Simulation summary

Calculations on rhombohedral KCdN₃O₆ [R3] with r2SCAN+D3(BJ) yield a calculated widest gap in the density of states around E_F of 2.649 eV and a calculated gap between the highest occupied and lowest unoccupied levels of 2.649 eV.
With r²SCAN, we obtain for a thin (001)-oriented layer of TiGe (about 9 Å thick, with zirconium in place of the outermost titanium) a D(E) averaged from about 0.2 eV below to about 0.2 eV above E_F of 0.329 states/eV per atom.
Calculations on the neutral point defect Pt_V in rhombohedral Hf₂V₃Pt [R3̄m] (vs. pure elements, 24 atoms/cell) with HSE (remark: doubtful: it includes the strain energy of another functional's geometry) yield an E_form of -1.62 eV.
With r2SCAN+D3(BJ)-ATM, we obtain for a neutral In vacancy (site 2 of 2) in Sc3In3Ga2N8 [P2/m] (32-atom cell, from the pure elements) an E_form of 4.22 eV.
Calculations on monoclinic SrPt₂SnAs [P2₁/m] with PET-OMAD-S (machine-learned potential) yield a minimum optical phonon frequency ω_min at the Γ point (imaginary modes negative) of 42.40 cm^-1.
With TASK, we obtain for orthorhombic magnesium sesquicarbide (100) [Pnnm] (t_film = 13.2 Å) an electron affinity χ of 2.34 eV.
Calculations on FePt2Pd2Ni3 [P2/m] with r²SCAN yield a longitudinal wave velocity of the polycrystalline aggregate of 4.960 km/s, a transverse acoustic velocity v_T in polycrystalline form of 2.609 km/s and a θ_D^el of 365.9 K.
Calculations on a thin (110)-oriented layer of LaNi₃Zn₂ (thickness ≈ 12 Å, indices referred to the ordered cell, Pt substituted for the outermost Ni) with r²SCAN yield a D(E) averaged from about 0.2 eV below to about 0.2 eV above E_F of 0.575 states/eV per atom.
With GW (G₀W₀@r2SCAN), we obtain for Pb3Ti2SnO9 [Pmm2] a calculated widest gap in the density of states around E_F of 3.910 eV and a calculated gap between the highest occupied and lowest unoccupied levels of 3.910 eV.
With rVV10, we obtain for a 2D sheet of monoclinic ordered Hf₀.₆Ti₀.₄S₂ [C2/m] (1 layer thick) an electron affinity χ of 5.77 eV.
With TASK, we obtain for the (100) surface of RhPtNi2 [I-4m2] (3.6 Å film) a D(E) averaged from about 0.2 eV below to about 0.2 eV above E_F of 0.967 states/eV per atom and a maximum local spin moment of 1.205 Bohr magnetons.
With HSEsol, we obtain for cubic cobalt phosphoselenide (001) [P2₁3] (t_film = 13.8 Å) an ionization energy of 5.70 eV.